First-principles data

At the binary-encounter-Bethe (BEB) theory on Hartree-Fock orbitals with an ωB97M-V threshold level, gaseous V(OMe) (name: methoxovanadium) (remark: not checked against measurements; Hartree-Fock's electronic state may differ from DFT's) shows an electron-impact total ionization cross section (TICS) at 8 eV of 0.427 Å², an electron-impact total ionization cross section (TICS) at 10 eV of 0.988 Å², an electron-impact total ionization cross section (TICS) at 12 eV of 1.53 Å², an electron-impact total ionization cross section (TICS) at 15 eV of 2.53 Å², an electron-impact total ionization cross section (TICS) at 20 eV of 4.19 Å² and an electron-impact total ionization cross section (TICS) at 30 eV of 6.41 Å².
At the binary-encounter-Bethe (BEB) theory on Hartree-Fock orbitals with an ωB97M-V threshold level, gaseous Mo(PH3) (name: (phosphine)molybdenum) (remark: not checked against measurements; Hartree-Fock's electronic state may differ from DFT's; a species has a lower, rearranged form) shows an electron-impact total ionization cross section (TICS) at 8 eV of 1.25 Å², an electron-impact total ionization cross section (TICS) at 10 eV of 2.30 Å², an electron-impact total ionization cross section (TICS) at 12 eV of 3.47 Å², an electron-impact total ionization cross section (TICS) at 15 eV of 5.07 Å², an electron-impact total ionization cross section (TICS) at 20 eV of 7.48 Å² and an electron-impact total ionization cross section (TICS) at 30 eV of 10.1 Å².
At the binary-encounter-Bethe (BEB) theory on Hartree-Fock orbitals with an ωB97M-V threshold level, gaseous Hf(NH2)(NMe2) (name: amido(dimethylamido)hafnium) (remark: not checked against measurements; Hartree-Fock's electronic state may differ from DFT's) shows an electron-impact total ionization cross section (TICS) at 8 eV of 1.02 Å², an electron-impact total ionization cross section (TICS) at 10 eV of 2.15 Å², an electron-impact total ionization cross section (TICS) at 12 eV of 3.34 Å², an electron-impact total ionization cross section (TICS) at 15 eV of 5.08 Å², an electron-impact total ionization cross section (TICS) at 20 eV of 8.21 Å² and an electron-impact total ionization cross section (TICS) at 30 eV of 12.4 Å².
According to binary-encounter-Bethe (BEB) theory on Hartree-Fock orbitals with an ωB97M-V threshold, gaseous CH2NHMe (name: methylaminomethyl radical) (remark: not checked against measurements) has an electron-impact total ionization cross section (TICS) at 8 eV of 0.215 Å², an electron-impact total ionization cross section (TICS) at 10 eV of 0.506 Å², an electron-impact total ionization cross section (TICS) at 12 eV of 0.817 Å², an electron-impact total ionization cross section (TICS) at 15 eV of 1.38 Å², an electron-impact total ionization cross section (TICS) at 20 eV of 2.90 Å² and an electron-impact total ionization cross section (TICS) at 30 eV of 5.38 Å².
According to binary-encounter-Bethe (BEB) theory on Hartree-Fock orbitals with an ωB97M-V threshold, gaseous SnMe2(NMe2) (name: (dimethylamido)dimethyltin) (remark: not checked against measurements) has an electron-impact total ionization cross section (TICS) at 8 eV of 0.232 Å², an electron-impact total ionization cross section (TICS) at 10 eV of 0.723 Å², an electron-impact total ionization cross section (TICS) at 12 eV of 1.56 Å², an electron-impact total ionization cross section (TICS) at 15 eV of 3.14 Å², an electron-impact total ionization cross section (TICS) at 20 eV of 7.20 Å² and an electron-impact total ionization cross section (TICS) at 30 eV of 12.9 Å².
According to binary-encounter-Bethe (BEB) theory on Hartree-Fock orbitals with an ωB97M-V threshold, gaseous Ti(NEtMe)4 (name: tetrakis(ethylmethylamido)titanium) (remark: not checked against measurements; Hartree-Fock's electronic state may differ from DFT's) has an electron-impact total ionization cross section (TICS) at 8 eV of 0.299 Å², an electron-impact total ionization cross section (TICS) at 10 eV of 1.35 Å², an electron-impact total ionization cross section (TICS) at 12 eV of 2.69 Å², an electron-impact total ionization cross section (TICS) at 15 eV of 6.16 Å², an electron-impact total ionization cross section (TICS) at 20 eV of 15.6 Å² and an electron-impact total ionization cross section (TICS) at 30 eV of 30.0 Å².
At the binary-encounter-Bethe (BEB) theory on Hartree-Fock orbitals with an ωB97M-V threshold level, gaseous W(NH2) (name: amidotungsten) (remark: not checked against measurements; Hartree-Fock's electronic state may differ from DFT's; a ground state's spin is unsure) shows an electron-impact total ionization cross section (TICS) at 8 eV of 0.307 Å², an electron-impact total ionization cross section (TICS) at 10 eV of 1.01 Å², an electron-impact total ionization cross section (TICS) at 12 eV of 2.00 Å², an electron-impact total ionization cross section (TICS) at 15 eV of 3.41 Å², an electron-impact total ionization cross section (TICS) at 20 eV of 5.22 Å² and an electron-impact total ionization cross section (TICS) at 30 eV of 7.29 Å².
According to binary-encounter-Bethe (BEB) theory on Hartree-Fock orbitals with an ωB97M-V threshold, gaseous TaO(NH2)2 (name: diamidooxotantalum) (remark: not checked against measurements; Hartree-Fock's electronic state may differ from DFT's) has an electron-impact total ionization cross section (TICS) at 8 eV of 0.0545 Å², an electron-impact total ionization cross section (TICS) at 10 eV of 0.330 Å², an electron-impact total ionization cross section (TICS) at 12 eV of 0.667 Å², an electron-impact total ionization cross section (TICS) at 15 eV of 1.87 Å², an electron-impact total ionization cross section (TICS) at 20 eV of 4.12 Å² and an electron-impact total ionization cross section (TICS) at 30 eV of 7.33 Å².
At the binary-encounter-Bethe (BEB) theory on Hartree-Fock orbitals with an ωB97M-V threshold level, gaseous Cu(NMe2) (name: (dimethylamido)copper) (remark: not checked against measurements; Hartree-Fock's electronic state may differ from DFT's) shows an electron-impact total ionization cross section (TICS) at 8 eV of 0.232 Å², an electron-impact total ionization cross section (TICS) at 10 eV of 0.704 Å², an electron-impact total ionization cross section (TICS) at 12 eV of 1.25 Å², an electron-impact total ionization cross section (TICS) at 15 eV of 2.22 Å², an electron-impact total ionization cross section (TICS) at 20 eV of 4.30 Å² and an electron-impact total ionization cross section (TICS) at 30 eV of 7.38 Å².
At the binary-encounter-Bethe (BEB) theory on Hartree-Fock orbitals with an ωB97M-V threshold level, gaseous Hf(MeCp)Me(OMe) (name: methoxo(methyl)(methylcyclopentadienyl)hafnium) (remark: not checked against measurements; Hartree-Fock's electronic state may differ from DFT's) shows an electron-impact total ionization cross section (TICS) at 8 eV of 0.601 Å², an electron-impact total ionization cross section (TICS) at 10 eV of 1.35 Å², an electron-impact total ionization cross section (TICS) at 12 eV of 2.70 Å², an electron-impact total ionization cross section (TICS) at 15 eV of 5.11 Å², an electron-impact total ionization cross section (TICS) at 20 eV of 10.3 Å² and an electron-impact total ionization cross section (TICS) at 30 eV of 17.9 Å².
At the binary-encounter-Bethe (BEB) theory on Hartree-Fock orbitals with an ωB97M-V threshold level, gaseous YO (name: yttrium monoxide) (remark: not checked against measurements; Hartree-Fock's electronic state may differ from DFT's) shows an electron-impact total ionization cross section (TICS) at 8 eV of 0.945 Å², an electron-impact total ionization cross section (TICS) at 10 eV of 1.72 Å², an electron-impact total ionization cross section (TICS) at 12 eV of 2.51 Å², an electron-impact total ionization cross section (TICS) at 15 eV of 3.73 Å², an electron-impact total ionization cross section (TICS) at 20 eV of 5.07 Å² and an electron-impact total ionization cross section (TICS) at 30 eV of 6.32 Å².
At the binary-encounter-Bethe (BEB) theory on Hartree-Fock orbitals with an ωB97M-V threshold level, gaseous Mo(CO)4(OH2) (name: aquatetracarbonylmolybdenum) (remark: not checked against measurements; Hartree-Fock's electronic state may differ from DFT's) shows an electron-impact total ionization cross section (TICS) at 8 eV of 0.0957 Å², an electron-impact total ionization cross section (TICS) at 10 eV of 1.07 Å², an electron-impact total ionization cross section (TICS) at 12 eV of 2.09 Å², an electron-impact total ionization cross section (TICS) at 15 eV of 3.34 Å², an electron-impact total ionization cross section (TICS) at 20 eV of 6.11 Å² and an electron-impact total ionization cross section (TICS) at 30 eV of 11.6 Å².